Calculated properties

With r²SCAN+D3(BJ), we obtain for an ultrathin sheet of γ-indium(II) selenide (1 layer) an ionization potential (IP) of 6.30 eV.